crystal & symmetry & theory & remark & result \\
\hline
ZnMnGeO$_{4}$ (201) surface & Pnma & r2SCAN+U & - & valence band maximum below the vacuum level 5.53 eV \\
Hf$_{3}$ZrCrFeAl$_{6}$ & P3m1 & r2SCAN & - & net magnetization 0.08 Bohr magnetons per atom \\
Ga$_{2}$MoO$_{6}$ & P2/c & r2SCAN & - & heat of formation -2.02 eV atom⁻¹ \\
Cs$_{2}$SrCdI$_{6}$ & P2$_{1}$/c & HSE06 & - & calculated bandgap energy 3.53 eV \\
ScNbF7 & Cmmm & r2SCAN+rVV10 & - & calculated bandgap energy 2.92 eV \\
Hf$_{3}$V$_{2}$C$_{2}$ & I4/mmm & r2SCAN & - & K$_{0}$ 160 GPa \\
ZnIn$_{2}$As$_{2}$Te (011) surface & Imm2 & r2SCAN & may be polar & surface energy σ 0.60 J/m² \\
PaNi$_{2}$Ir$_{3}$ & P6/mmm & r2SCAN & - & mean atomic volume 15.5 A^3/atom \\
Ni$_{2}$O(PO$_{4}$) & I4$_{1}$/amd & a test of r2SCAN+U's magnetic order (no splitting calculated) & not an altermagnet & average altermagnetic spin splitting (HSE06) 0.000 eV \\
Al$_{2}$MoO$_{5}$ & P2$_{1}$/c & r2SCAN & - & net magnetization 0.00 Bohr magnetons per atom \\
beta-niobium oxide phosphate & Pnma & r2SCAN & - & elastic shear modulus 60 GPa; modulus of elasticity 159 GPa \\
NaMgScWO$_{6}$ & R3 & r2SCAN & - & elastic shear modulus 69 GPa; modulus of elasticity 177 GPa \\
Zr$_{2}$Ta$_{2}$Mn$_{3}$ & P3m1 & r2SCAN & - & K$_{0}$ 120 GPa \\
Ga$_{3}$CrTe$_{6}$ & Cm & r2SCAN+rVV10 & - & net magnetization 0.30 Bohr magnetons per atom \\
GaTiPN$_{4}$ & I$\bar{4}$ & r2SCAN & - & mean atomic volume 11.9 A^3/atom \\
BiNi3O6 & P-31c & r2SCAN+U+rVV10 & - & largest site-resolved magnetic moment 1.66 Bohr magnetons; magnetic polarization J 0.00 T; lowest energy among non-FM spin configurations, referenced to FM -15 meV per magnetic atom \\